Calculated properties

InGaZnO4 (amorphous), O atom (bonded to 2 In and 2 Zn at 1.96 to 2.49 Å), pristine, quenched model 3 by r2SCAN with semicore states (remark: such values missed their lab check; a learned potential made the glass) => ¹⁷O C_Q 3.88 MHz